crystal  space group  case  method  energy of formation [eV]
ordered Ca₄As₂.₅P₀.₅  I4̄, No. 82  neutral missing Ca atom (v_{Ca}) (site 1 of 2), 28 atoms per supercell, pure elements as reference  r²SCAN  2.97
Sr2Rh3PtGa4  P-4m2  neutral Ga vacancy (site 2 of 3), 30-atom cell, from the pure elements  PBEsol  2.22
InSiTe3  -  neutral Te vacancy in a sheet, 30-atom cell, from the pure elements  r²SCAN  1.57
MnIr2Co  P4/mmm  neutral N interstitial, 32-atom cell, from the pure elements  PBEsol  1.08